{"compound": "NbMoCuAl₃", "space_group": "P6₃mc, No. 186", "method": "PET-OMat-S (machine-learned potential)", "bulk modulus K [GPa]": 147}